Computed values

rhombohedral InBi<sub>2</sub>Se<sub>4</sub> (space group R-3m, rhombohedral), nanosheet, layer number N = 1 by HSE06+D3(BJ) → work function 4.89 eV